HSE06 predicts that Th<sub>2</sub>CuAgN<sub>2</sub>Te<sub>2</sub> (No. 115) has a theoretical electronic band gap of 2.1 eV.
HSE06 predicts that BiMg<sub>3</sub>LiTe<sub>2</sub> (No. 31) has a theoretical electronic band gap of 1.6 eV.
HSE06+D3 gives CBi<sub>2</sub> (No. 10) a theoretical electronic band gap of 0.0 eV.
r²SCAN predicts that Ga<sub>2</sub>ZnSiO<sub>6</sub> (No. 137) has a theoretical electronic band gap of 3.5 eV.
HSE06 predicts that CdPt (No. 198) has a theoretical electronic band gap of 0.0 eV.
HSE06 predicts that VOI (No. 59) has a theoretical electronic band gap of 1.7 eV.
HSE06 predicts that NaF3 (R-3m) has a theoretical electronic band gap of 4.2 eV.
r2SCAN+rVV10 gives monoclinic Ga<sub>2</sub>O<sub>3</sub> (ISPIN = 1) a theoretical electronic band gap of 3.0 eV. Measurements on Ga2O3 (β, C2/m) find a band gap of 4.6 eV.
r2SCAN+rVV10 predicts that antiperovskite BiCa<sub>3</sub>N (No. 221) has a theoretical electronic band gap of 0.7 eV.
r²SCAN predicts that Al<sub>4</sub>Ga<sub>7</sub>As<sub>11</sub> (No. 44) has a theoretical electronic band gap of 1.5 eV.
r²SCAN predicts that Mn3PtH (P-4m2) has a theoretical electronic band gap of 0.0 eV.
r²SCAN gives Co5Ge (Cmmm) a theoretical electronic band gap of 0.0 eV.